DFT results

Al on Ga's site next to Zn on Ga's site in wurtzite GaN [P63mc] (charge 0, spin 1/2, about C1 symmetry, nucleus: Ga with 4 N at 1.93 to 1.96 Å, 1.95 Å from the atom with the most spin, the 3rd highest in isotropic coupling's size of 3 such) was studied in PBEsol on HSE06 geometries (remark: the isotropic part lacks core polarization), where its gallium-69 contact hyperfine constant equals -44.7 MHz and its b(⁶⁹Ga) (axial hf term, A∥ = a + 2b) equals 1.69 MHz.